Computed values

- formation of MoO(OH)2Br2 from MoO2Br2 and H2O via gas-phase addition: transition-state theory with Eckart tunneling on r²SCAN-D4//ωB97X-D3(BJ) (remark: not checked against measurements; may be far slower at low pressure) log10 of the high-pressure-limit rate constant (cm³ molecule⁻¹ s⁻¹) at 100 °C -21.5, log10 of the high-pressure-limit rate constant (cm³ molecule⁻¹ s⁻¹) at 200 °C -20.0, log10 of the high-pressure-limit rate constant (cm³ molecule⁻¹ s⁻¹) at 300 °C -18.9, log10 of the high-pressure-limit rate constant (cm³ molecule⁻¹ s⁻¹) at 400 °C -18.1
- amorphous oxide with a metal composition of In:Ga:Zn = 2:1:2, O atom (bonded to 2 Ga and 1 Zn; 2.92 Å from the defect) at an O vacancy holding two H (charge 0; as two H on metals; the missing O was bonded to 1 In, 1 Ga and 2 Zn; nearest metals Zn at 2.0 Å, Zn at 2.0 Å, Ga at 2.5 Å, In at 2.8 Å and Zn at 3.1 Å): r2SCAN (remark: such values missed their lab check; a learned potential made the glass; includes a lasting rearrangement of the glass) nuclear quadrupole coupling constant C_Q of ¹⁷O 5.58 MHz, quadrupolar asymmetry parameter η_Q 0.36
- the gas-phase ion-pair formation e⁻ + ZnH(NEt2) → ZnH⁻ + NEt2⁺ (rearranged) + e⁻: B2GP-PLYP-D3(BJ)//ωB97X-D3(BJ) (remark: not checked against measurements) thermochemical threshold E_th(0 K) 7.45 eV
- the aqueous cleavage of the Si-O bond of Si(OSiH3)3-OH (a cluster model of SiO2) by HF with acetic acid, 3 further explicit waters, etchant at 1 mol/L, its parts already together, associative path: r²SCAN-D4/SMD//B3LYP-D4 (remark: this method missed its lab check) ΔG‡ at 25 °C (maximum rise in G from the reactants or any prior minimum) 45.1 kJ/mol, decadic logarithm of the Eyring–Polanyi rate per bond in s⁻¹ at 25 °C with the pre-formed etchant complex at 1 mol dm⁻³ 4.9
- 1T-HfS2 (P-3m1), Ge_Hf defect: r²SCAN+rVV10 with HSE06 band edges (remark: a charge may not be stable; such peaks were too low in GaN) E_em (radiative h⁺ capture, initial charge -1) 0.75 eV
- amorphous In-Ga-Zn oxide (In:Ga:Zn = 5:1:6), Zn atom (bonded to 4 O; 3.92 Å from the defect) at an O vacancy (charge +2; the missing O was bonded to 4 In; nearest metals In at 1.8 Å, In at 2.2 Å, In at 2.2 Å, In at 2.8 Å and In at 3.6 Å): r2SCAN (remark: such values missed their lab check; a learned potential made the glass; includes a lasting rearrangement of the glass) ⁶⁷Zn quadrupolar coupling constant C_Q -24.2 MHz, quadrupolar asymmetry parameter η_Q 0.38
- otherwise H-covered Si(001)-2×1, band of the bend of SiH bonded to Cl and two Si (mixed with the wag of SiH2 bonded to two Si; the lower in wavenumber of 2 such; one mode per cell) at the reacting site before the step Cl* + H* → HCl(g) (with one atom from each of two neighbouring top atoms that aren't dimerised (SiH-Cl and SiH-H); each site atom also has an outer H), 2.4 nm² cell: r²SCAN+rVV10 proportion of the band due to the named motion 62 %
- CH3Cl* → CH3* + Cl* on the Mo/N-terminated β-Mo2N(001) surface: rev-vdW-DF2 transition-state C–Cl bond length for the bond being broken 2.44 Å, imaginary frequency of the transition state (magnitude, rigid slab) 252 cm^-1, net adsorbate charge at the transition state from Bader analysis -0.46 e, zero-point energy contribution to the forward activation barrier -0.12 eV
- Σ25 (710)[001] symmetric tilt grain boundary in fcc Rh: r2SCAN d_min(Rh-Rh) 2.31 Å
- bare α-Al2O3(0001), C atom (bonded to 3 H and C; one of 4 alike) of intact adsorbed SiH3(NiPr2), coverage 0.73 per nm²: r²SCAN on r²SCAN+rVV10 geometries (remark: at best metastable, as a reacted form is lower) C Bader charge (ground state) -0.01 e, final-state partial charge on C from Bader analysis, including the charge of the core hole -1.11 e, ΔN_Bader of the adsorbate (core-hole state minus ground state, overestimates charge transfer) 0.08, spread of the C 1s initial-state shifts across like atoms (highest minus lowest) 0.31 eV
- gas-phase reaction Se(OtBu)2 → Se(OtBu) + OtBu: a collision-limit estimate on ωB97M(2)//PBE0-D3(BJ) (remark: not checked against measurements) log10 of the upper-bound first-order rate constant (s⁻¹) in the high-pressure limit at 200 °C -7.7, log10 of the upper-bound first-order rate constant (s⁻¹) in the high-pressure limit at 300 °C -2.7, log10 of the upper-bound first-order rate constant (s⁻¹) in the high-pressure limit at 400 °C 0.7
- amorphous In-Ga-Zn oxide (In:Ga:Zn = 1:1:4), Zn atom (bonded to 4 O; 3.85 Å from the defect) at interstitial H (charge -1; as H on metal; nearest metals In at 1.8 Å, Ga at 2.4 Å, Zn at 2.6 Å, Zn at 2.7 Å and Ga at 3.3 Å): r2SCAN (remark: not checked against measurements; a learned potential made the glass; usually not the lowest form at this charge; without the cell's charged background, about 0.2 eV higher per unit of positive charge; with the core hole its sign may differ) Zn 1s binding energy shift in the initial-state approximation, relative to the Zn mean in the pristine film -0.28 eV, ΔE_B(Zn 1s, initial state) with respect to the same site in the defect-free cell 0.03 eV
- rutile TiO2, (101) film at +0.5% biaxial strain, space group P21/c: LDA (remark: not checked against measurements) deformation energy vs. the unstressed lattice 2.0 meV per formula unit, mean biaxial stress (negative if compressive) 2.0 GPa
- an isolated pair of neutral V and Sb atoms, lowest electronic state found, classical scattering by the repulsive part of the potential, by centre-of-mass energy: scalar-relativistic r²SCAN (remark: not checked against measurements) diffusion cross section at 100 eV 4.62 Å², diffusion cross section at 300 eV 2.82 Å², diffusion cross section at 1000 eV 1.45 Å², diffusion cross section at 3000 eV 0.754 Å²
- normal Si–Si bond in the vicinity of the Si(001)-SiO2 interface (model no. 3), 1.6 Å from interface 1 on the Si side: HSE06 (remark: one site in one model; one charge is only metastable; this method missed its lab check) E(+2/+1) − E_V, with E_V of Si -0.11 eV, E(+2/0) − E_V, with E_V of Si -0.56 eV, E(+1/0) − E_V, with E_V of Si -1.00 eV
- clean (110) surface of RuAl, surface Ru atom (bonded to 6 Al and 4 Ru, and to 2 Cl of the adsorbate; 0.2 Å above the adsorbate-free surface's top heavy atom) beside reacted NbCl5 (split into Cl3Nb (on Al and Ru) and 2 × Cl (on Al and Ru)), coverage 1.00 × 10¹⁴ cm⁻²: RPBE ΔSCF on r²SCAN+rVV10 geometries (remark: its lab check passed, but had no case like this; other products may be lower) Ru 3d5/2 relative binding energy (substrate line set to zero) 0.16 eV
- polar orthorhombic (Pca21) HfO2 with Pr on 6.25% of the cation sites and compensating vacancies on 1.56% of the O sites, stress-free, one quasi-random Hf30Pr2O63 cell, single domain, axis 1 the long one and 3 along the polarization as counted from fluorite: r²SCAN+rVV10 (remark: not checked against measurements) elastic constant C11 373 GPa, elastic constant C22 382 GPa, elastic constant C33 379 GPa, elastic constant C23 127 GPa, elastic constant C13 114 GPa, elastic constant C12 145 GPa
- the reaction Ru(dmbd)(CO)3(g) + 17 O3(g) → Ru(s) + 6 CO2(g) + 3 CO(g) + 17 O2(g) + 5 H2O(g), dmbd: 2,3-dimethylbutadiene: ωB97M(2) with measured sublimation enthalpies (remark: the same calculation in ωB97M-V missed its lab check) enthalpy change of the reaction at 298 K -65.99 eV
- CHCHCHCHCC* dissociation to CHCCHCHCC* + H* at the (110) surface of molybdenum: optB88-vdW//rev-vdW-DF2 (remark: not checked against measurements) ΔE of reaction with adsorbates at infinite separation -0.93 eV
- bare W(110), reaction Hf(OtBu)4 → Hf(OtBu)3* + OtBu* (Hf(OtBu)4 = tetrakis(tert-butoxo)hafnium) at a full inhibitor layer of 3-hexyne (bound by hexyne → C6H9* + ½ H2; 3.4 per nm²), 1.48 nm² cell, gas at 10 Pa: transition-state theory on rev-vdW-DF2//r²SCAN+rVV10 (remark: not checked against measurements; a surface atom is drawn up, over an unknown barrier; from a constrained structure, not a true saddle; the final products' energy is unknown; with estimated vibrations) log10 of the net rate per site in s⁻¹ at 150 °C, ignoring competing reactions -64.4, log10 of the net rate per site in s⁻¹ at 250 °C, ignoring competing reactions -53.5, log10 of the net rate per site in s⁻¹ at 350 °C, ignoring competing reactions -46.1
- the gas-phase ion-pair formation e⁻ + HfHF2 → HfF2⁺ + H⁻ + e⁻: r²SCAN-D4//ωB97X-D3(BJ) (remark: not checked against measurements) thermochemical threshold E_th(0 K) 9.94 eV
- gas-phase dissociative ionization e⁻ + HNsBu2 → CH3CHNHCH(CH3)CH2CH3⁺ + C2H5 + 2 e⁻, parent molecule: di-sec-butylamine: PBE0-D3(BJ)//ωB97X-D3(BJ) thermochemical threshold E_th(0 K) 8.28 eV
- initially bare α-MoO3(010), after adsorbing 5.4 HF per nm², 1.29 nm² cell: r²SCAN+rVV10 (remark: a rebuilt layer, which a real surface needn't reach; the slab may be too thin) ⟨q_Bader⟩ before modification, lifted surface Mo bonded to 5 added F 2.80 e, mean Bader charge after the modification, lifted surface Mo bonded to 5 F of the added atoms 3.04 e
- a-InGaZnO4 (cooling rate 270 K/ps), Zn atom (bonded to 4 O; 3.34 Å from the defect) at interstitial H (charge -1; as H on metal; nearest metals Zn at 1.6 Å, Ga at 2.4 Å, Ga at 2.6 Å, Zn at 3.3 Å and Zn at 3.4 Å): HSE06 on r²SCAN geometries (remark: such values missed their lab check; a learned potential made the glass; usually not the lowest form at this charge; includes a lasting rearrangement of the glass) ⁶⁷Zn quadrupolar coupling constant C_Q 29.3 MHz
- cubic C (Fd-3m), Al_C defect, charge 0, spin 1/2, about C3v symmetry, nucleus: C with 4 C at 1.54 Å, 2.73 Å from the atom with the most spin, mean of 3 alike: HSE06 principal ¹³C hyperfine coupling constant of smallest magnitude -2.49 MHz, A(¹³C) principal value (second largest in magnitude) -3.97 MHz, A(¹³C) principal value (largest in magnitude) -4.32 MHz, core contribution to A_iso(¹³C) 0.01 MHz
- AlI3* dissociation to AlI2* + I* at the (111) surface of copper: rev-vdW-DF2 (remark: it probably has a faster way to split) transition-state Al–I bond length for the bond being broken 3.50 Å, imaginary frequency of the transition state (magnitude, rigid slab) 62 cm^-1, net adsorbate charge at the transition state from Bader analysis 0.15 e, zero-point energy contribution to the forward activation barrier -0.01 eV
- Mg-doped Pbcn HfO2 (3.12 cat.% Mg) with compensating O vacancies on 1.56% of O sites, on a (001) polar-phase template at -2% epitaxial strain, in its own energetically favored orientation, one Hf31MgO63 quasirandom configuration: PBEsol (remark: not checked against measurements) relative energy (polar Pca2_1 film = 0) 43.1 meV per formula unit
- gas-phase electron-impact dissociative ionization SnOBr2 + e⁻ → O⁺ + SnBr2 + 2e⁻: PBE0-D3(BJ)//ωB97X-D3(BJ) (remark: not checked against measurements) thermochemical threshold E_th(0 K) 16.10 eV
- amorphous oxide with a metal composition of In:Ga:Zn = 1:4:1, Ga atom (bonded to 4 O; 2.42 Å from the defect) (the higher in shift of 2 such) at interstitial H (charge -1; as a hydroxyl; nearest metals Ga at 2.4 Å, Ga at 2.4 Å, Ga at 2.4 Å, Ga at 2.5 Å and Ga at 2.8 Å): r2SCAN (remark: not checked against measurements; a learned potential made the glass; it may ionize in a larger cell; metals trap two of the electrons, and in HSE06 such forms are almost never as stable as charge +1; without the cell's charged background, about 0.2 eV higher per unit of positive charge; with the core hole its sign may differ) Ga 1s binding energy shift in the initial-state approximation, relative to the Ga mean in the pristine film 0.71 eV, ΔE_B(Ga 1s, initial state) with respect to the same site in the defect-free cell 0.19 eV
- reaction SiBr* + H* → HBr* + Si* on Si-terminated C49-TiSi2(021) (axes a < c < b): rev-vdW-DF2 transition-state Si–Br bond length for the bond being broken 3.04 Å, d_TS(Br-H), forming bond 1.67 Å, imaginary frequency of the transition state (magnitude, rigid slab) 205 cm^-1, net adsorbate charge at the transition state from Bader analysis -0.21 e, zero-point energy contribution to the forward activation barrier -0.09 eV
- amorphous Hf2Si2O5N2, reaction Hf-N + H2O → Hf-OH + H-N of one molecule with one Hf-N bond, at one 2.08 Å bond picked as typical, with the attacked Hf bonded to 5 O and 2 N, and the leaving N to 1 Si and 2 Hf at angles of 106° and 122° to the bond: transition-state theory on r²SCAN+rVV10 (remark: not checked against measurements; a learned potential made the glass; other bonds change too; the search is unsure in glasses with a metal; the attacked bond doesn't fully break; no tunnelling or back reaction) base-10 logarithm of the per-bond reaction rate in s⁻¹ under equilibrium with the gas phase (p = 1 bar, T = 400 °C) -1.4, base-10 logarithm of the per-bond reaction rate in s⁻¹ under equilibrium with the gas phase (p = 1 bar, T = 900 °C) 1.2
- w-ZnO(10-10) (wurtzite) following HF adsorption on the clean surface to θ = 3.0 nm⁻², removal of one surface atom as ZnF2(g), 1.34 nm² supercell: rev-vdW-DF2//r²SCAN+rVV10 (remark: not checked against measurements; an upper bound) ΔE_removal at the most favorable site found, with any ligands drawn from the surface 3.16 eV